Calculations on an O atom (bonded to 2 Ga and 1 Zn at 1.83 to 2.02 Å) in non-crystalline InGaZnO4 (defect-free quenched configuration #4) with DFT-r2SCAN (remark: such values missed their lab check; a learned potential made the glass) yield a ¹⁷O quadrupolar coupling constant C_Q of 6.09 MHz and an asymmetry ηQ of the quadrupole coupling tensor of 0.21.